## GeO₂ (amorphous), one He atom, at one cell's bottleneck, in a ring of 7 Ge and 7 O atoms, centred 1.95 Å from the nearest atom of the undisturbed glass, closest contact He to O 2.32 Å
rev-vdW-DF2 on r²SCAN+rVV10 geometries results
remark: not checked against measurements; a learned potential made the glass
permeation barrier (highest point on the lowest-barrier path through the glass, relative to the free gas): 0.49 eV
overall diffusion barrier along the optimal minimum-energy path (MEP) through the glass, referenced to the lowest-energy site: 0.53 eV

## Al₃O₃N (amorphous), one Ne atom
PBE0-D3(BJ) on r²SCAN+rVV10 geometries results
remark: not checked against measurements; a learned potential made the glass; in some cells the top is approximate, as no saddle converged, or what the saddle joins is unconfirmed, or the barrier is only a lower bound for its path
activation energy for permeation, from the gas phase to the top of the easiest path through the glass (median of 5 cells): 3.09 eV
5-cell median of the bottleneck energy on the easiest diffusion path through the glass, relative to the most stable site: 2.36 eV